DFT-r2SCAN gives an O atom (bonded to 2 In and 1 Ga; 3.08 Å from the defect) at an O vacancy (charge 0; the missing O was bonded to 2 In, 1 Ga and 1 Zn; nearest metals Ga at 1.6 Å, In at 1.9 Å, Zn at 2.0 Å, In at 2.3 Å and In at 3.6 Å) in amorphous InGaZnO4 generated with a cooling rate of 270 K/ps (remark: such values missed their lab check; a learned potential made the glass) a nuclear quadrupole coupling constant C_Q of ¹⁷O of 3.87 MHz and an electric-field-gradient (EFG) asymmetry η of 0.39.